First-principles data

| compound | space group | functional | result |
|---|---|---|---|
| BiS₂ | P2₁, monoclinic | r2SCAN+rVV10 and r2SCAN | elastic constant (C46) -0.1 GPa |
| CaLaAl₃O₇ | P2₁, monoclinic | DFT (r2SCAN) | elastic constant (C46) 3.6 GPa |
| BaW₂TeO₉ | P2₁, monoclinic | DFT (r2SCAN) | elastic constant (C11) 87.4 GPa; elastic constant (C12) 41.1 GPa; elastic constant (C13) 31.7 GPa; elastic constant (C22) 142 GPa; elastic constant (C23) 50.2 GPa; elastic constant (C33) 117 GPa |
| MgMnGa₂O₆ | R3, rhombohedral | r2SCAN+U and HSE06 | elastic constant (C11) 368 GPa; elastic constant (C12) 155 GPa; elastic constant (C13) 120 GPa; elastic constant (C33) 338 GPa; elastic constant (C44) 97.5 GPa; elastic constant (C14) 14.5 GPa |
| Mg₃MnTe₄ | Pmn2₁, orthorhombic | r2SCAN+rVV10 and HSE06 | elastic constant (C44) 10.5 GPa; elastic constant (C55) 10.6 GPa; elastic constant (C66) 12.0 GPa |
| Cs2LiPO4 | Cmc21 | DFT (r2SCAN) | elastic constant (C11) 94.2 GPa; elastic constant (C12) 18.7 GPa; elastic constant (C13) 14.9 GPa; elastic constant (C22) 46.1 GPa; elastic constant (C23) 17.2 GPa; elastic constant (C33) 62.6 GPa |
| SrMg₃TiN₄ | Cm, monoclinic | DFT (r2SCAN) | elastic constant (C46) 4.0 GPa |
| BeS | R3m, rhombohedral | DFT (r2SCAN) | elastic constant (C11) 200 GPa; elastic constant (C12) 53.4 GPa; elastic constant (C13) 39.1 GPa; elastic constant (C33) 215 GPa; elastic constant (C44) 62.3 GPa; elastic constant (C14) 13.8 GPa |
| AgCrTeO6 | Cc | r2SCAN and HSE06 | elastic constant (C44) 28.2 GPa; elastic constant (C55) 26.5 GPa; elastic constant (C66) 48.7 GPa; elastic constant (C15) 9.9 GPa; elastic constant (C25) 1.2 GPa; elastic constant (C35) 9.5 GPa |
| KVP₂S₇ | C2, monoclinic | r2SCAN and HSE06 | elastic constant (C46) 0.3 GPa |
| NaSrP | P-62m, hexagonal | r2SCAN+rVV10 and r2SCAN | elastic constant (C11) 79.5 GPa; elastic constant (C12) 20.5 GPa; elastic constant (C13) 21.9 GPa; elastic constant (C33) 95.1 GPa; elastic constant (C44) 35.2 GPa |
| HgZnTe₂ | Pmn2₁, orthorhombic | r2SCAN+rVV10 and r2SCAN | elastic constant (C44) 14.6 GPa; elastic constant (C55) 14.4 GPa; elastic constant (C66) 16.6 GPa |